| Crystal | Space group | Theory | Compression modulus [GPa] |
|---|---|---|---|
| CsRbTe2 | Pmc21 | PET-OMAD-S (machine-learned potential) | 14 |
| Cu2CdGeTeSSe2 | Cm | PET-MAD-S 1.6 (machine-learned potential) | 59 |
| Li2SiSe2S | Cc | SevenNet-l3i5 (machine-learned potential) | 28 |
| AgSbAs2 | No. 122 | DFT-PBEsol | 59 |